We ran GGA-PBEsol on Pb₃STe₂ (space group I4/mmm) (ordered, space group I4/mmm) and found that its lattice parameter a is 4.454 Å, its c lattice constant is 18.73 Å, its ρ is 8.126 g/cm³ and its mean nearest-neighbour (NN) spacing is 3.034 Å.
When eta-carbide Cr₃Nb₃C is calculated with GGA-PBE, the lattice parameter a is 11.56 Å.
When NaInO (space group P4/mmm) (ε_biax = -1.2% in the (001) plane) is calculated with GGA-PBEsol, the lattice parameter a is 3.307 Å, the c lattice constant is 4.442 Å, the ρ is 5.257 g/cm³, the mean nearest-neighbour (NN) spacing is 2.260 Å, the d_min(O–first shell) is 2.221 Å and the maximum first-shell bond length around oxygen is 2.338 Å.
When Li5NCl2 (space group R-3m) (-0.75% uniaxial strain along [1-100]) is calculated with r²SCAN, the lattice parameter a is 3.604 Å, the c lattice constant is 28.59 Å, the ρ is 1.844 g/cm³, the mean nearest-neighbour (NN) spacing is 2.179 Å, the d_min(Cl–first shell) is 2.499 Å and the maximum first-shell bond length around chlorine is 2.562 Å.